compound & system & theory & remark & quadrupole coupling C_Q of ⁶⁷Zn [MHz] \\
\hline
InGaZnO4 in the amorphous state & Zn atom (bonded to 4 O; to 5 O without the defect; 2.58 Å from the defect) at an O vacancy (charge +2; the missing O was bonded to 2 Ga and 1 Zn; nearest metals Ga at 2.3 Å, Zn at 2.6 Å, Ga at 3.0 Å, Ga at 3.4 Å and Zn at 3.4 Å) & LAK on r²SCAN geometries & such values missed their lab check; a learned potential made the glass & 32.3 \\